First-principles data

In3GaTe2Se2 (F222), +1.5% biaxial strain in the (010) plane by DFT-PBE => elastic strain energy 1.932 meV atom⁻¹, direction-averaged in-plane stress σ_ip (positive for tension) 0.687 GPa